the gas-phase reaction HF → F + H by a collision-limit estimate on r²SCAN-D4//PBE0-D3(BJ) with Lindemann falloff (remark: not checked against measurements) => decadic logarithm of the maximum rate coefficient in s⁻¹ at 300 °C in 100 Pa of N2 -43.3
gas-phase reaction WOF → WO + F by a collision-limit estimate on ωB97M(2)//PBE0-D3(BJ) with Lindemann falloff (remark: not checked against measurements; spin-orbit coupling is treated only roughly; a ground state's spin is unsure) => decadic logarithm of the maximum rate coefficient in s⁻¹ at 300 °C in 100 Pa of N2 -41.5
the gas-phase reaction Zr(N(CH3)2)4 → Zr(CH3NCH2)(N(CH3)2)2 + HN(CH3)2 by transition-state theory on PBE0-D3(BJ) with Lindemann falloff (remark: the same calculation in ωB97M-V missed its lab check on main-group rates; the saddle lies below the separated products) => decadic logarithm of the maximum rate coefficient in s⁻¹ at 300 °C in 100 Pa of N2 -2.3
the gas-phase reaction CH3C(CH2)NC(CH3)NC(CH3)CH3 → CH3C(CH2)NCCH3 + CH3C(CH3)N by a collision-limit estimate on ωB97M(2)//PBE0-D3(BJ) with Lindemann falloff (remark: not checked against measurements) => decadic logarithm of the maximum rate coefficient in s⁻¹ at 300 °C in 100 Pa of N2 -10.5
gas-phase reaction CH2C(NH2)NH2 → CH2C(NH)NH2 + H by a collision-limit estimate on ωB97M-V//PBE0-D3(BJ) with Lindemann falloff (remark: not checked against measurements) => decadic logarithm of the maximum rate coefficient in s⁻¹ at 300 °C in 100 Pa of N2 -15.7
gas-phase reaction CH2CHCHCO → CH2CHCH + CO by a collision-limit estimate on PBE0-D3(BJ) with Lindemann falloff (remark: not checked against measurements; a species has a lower, rearranged form; the products need a change of spin) => decadic logarithm of the maximum rate coefficient in s⁻¹ at 300 °C in 100 Pa of N2 -8.8
gas-phase reaction CH3N(CH3)CHCHN(CH3)CH3 → CH3N(CH3)CHCHNCH3 + CH3 by a collision-limit estimate on ωB97M(2)//PBE0-D3(BJ) with Lindemann falloff (remark: not checked against measurements) => decadic logarithm of the maximum rate coefficient in s⁻¹ at 300 °C in 100 Pa of N2 -2.9
gas-phase reaction CH3CCH → CH2CCH + H by a collision-limit estimate on ωB97M(2)//PBE0-D3(BJ) with Lindemann falloff (remark: not checked against measurements) => decadic logarithm of the maximum rate coefficient in s⁻¹ at 300 °C in 100 Pa of N2 -18.6
gas-phase reaction Mo(CH2CHCH2)Cp(CO)2 → MoCp(CO)2 + CH2CHCH2 by a collision-limit estimate on r²SCAN-D4//PBE0-D3(BJ) with Lindemann falloff (remark: not checked against measurements; a ground state's spin is unsure) => decadic logarithm of the maximum rate coefficient in s⁻¹ at 300 °C in 100 Pa of N2 -8.1
gas-phase reaction CH3OH → CH3 + OH by a collision-limit estimate on r²SCAN-D4//PBE0-D3(BJ) with Lindemann falloff (remark: not checked against measurements) => decadic logarithm of the maximum rate coefficient in s⁻¹ at 300 °C in 100 Pa of N2 -17.9
gas-phase reaction AlCpI2 → AlI2 + Cp by a collision-limit estimate on ωB97M(2)//PBE0-D3(BJ) with Lindemann falloff (remark: not checked against measurements) => decadic logarithm of the maximum rate coefficient in s⁻¹ at 300 °C in 100 Pa of N2 -10.4
gas-phase reaction Al(CH3CH(CH3)O)(CH3)2 → Al(CH3CHO)(CH3)2 + CH3 by a collision-limit estimate on PBE0-D3(BJ) with Lindemann falloff (remark: not checked against measurements) => decadic logarithm of the maximum rate coefficient in s⁻¹ at 300 °C in 100 Pa of N2 -11.4
the gas-phase reaction CH3NHCHCH2 → CH3NCHCH2 + H by a collision-limit estimate on ωB97M-V//PBE0-D3(BJ) with Lindemann falloff (remark: not checked against measurements) => decadic logarithm of the maximum rate coefficient in s⁻¹ at 300 °C in 100 Pa of N2 -16.3
gas-phase reaction Nb(CH3)3Cl2 → Nb(CH3)3Cl + Cl by a collision-limit estimate on ωB97M(2)//PBE0-D3(BJ) with Lindemann falloff (remark: not checked against measurements) => decadic logarithm of the maximum rate coefficient in s⁻¹ at 300 °C in 100 Pa of N2 -15.9
the gas-phase reaction Al(CH3CH(CH3)O)(N(CH3)2)2 → Al(N(CH3)2)2 + CH3CH(CH3)O by a collision-limit estimate on ωB97M(2)//PBE0-D3(BJ) with Lindemann falloff (remark: not checked against measurements) => decadic logarithm of the maximum rate coefficient in s⁻¹ at 300 °C in 100 Pa of N2 -24.5
the gas-phase reaction Mo(PhEt)2 → Mo(PhEt) + PhEt, PhEt: ethylbenzene by a collision-limit estimate on ωB97M(2)//PBE0-D3(BJ) with Lindemann falloff (remark: not checked against measurements) => decadic logarithm of the maximum rate coefficient in s⁻¹ at 300 °C in 100 Pa of N2 -14.7